Simulation summary

formula & case & functional & remark & result \\
\hline
In-Ga-Zn oxide (amorphous, 5:1:6 metal atomic ratio) & In atom (bonded to 5 O and 1 H; to 6 O without the defect; 2.08 Å from the defect) at an O vacancy holding two H (charge 0; as two H on metals; the missing O was bonded to 3 In; nearest metals In at 2.0 Å, In at 2.4 Å, In at 2.5 Å, In at 2.6 Å and In at 3.1 Å) & LAK on r²SCAN geometries & such values missed their lab check, which had only other elements; a learned potential made the glass; includes a lasting rearrangement of the glass & ¹¹⁵In nuclear quadrupole coupling constant (C_Q) 243 MHz \\
In-Ga-Zn oxide (amorphous, 2:2:1 metal atomic ratio) & In atom (bonded to 5 O; to 6 O without the defect; 2.80 Å from the defect) at interstitial H (charge -1; as a hydroxyl; nearest metals In at 2.5 Å, In at 2.7 Å, Ga at 2.8 Å, In at 2.8 Å and In at 2.9 Å) & DFT (r2SCAN) & such values missed their lab check, which had only other elements; a learned potential made the glass; metals trap two of the electrons, and in HSE06 such forms are almost never as stable as charge +1 & ¹¹⁵In nuclear quadrupole coupling constant (C_Q) 311 MHz; quadrupolar asymmetry 0.81 \\
a-InGaZnO$_{4}$ & In atom (bonded to 6 O; 3.64 Å from the defect) at an O vacancy (charge +2; the missing O was bonded to 2 In, 1 Ga and 1 Zn; nearest metals In at 2.3 Å, In at 2.3 Å, Zn at 2.5 Å, Ga at 2.9 Å and Ga at 3.2 Å) & LAK on r²SCAN geometries & such values missed their lab check, which had only other elements; a learned potential made the glass & ¹¹⁵In nuclear quadrupole coupling constant (C_Q) 79 MHz \\
In-Ga-Zn oxide (amorphous, 4:1:1 metal atomic ratio) & In atom (bonded to 6 O; 3.70 Å from the defect) at interstitial H (charge -1; as H on metal; nearest metals In at 1.8 Å, Zn at 2.1 Å, In at 2.6 Å, Zn at 2.8 Å and In at 3.0 Å) & DFT (r2SCAN) & such values missed their lab check, which had only other elements; a learned potential made the glass; usually not the lowest form at this charge & ¹¹⁵In nuclear quadrupole coupling constant (C_Q) -180 MHz; quadrupolar asymmetry 0.49 \\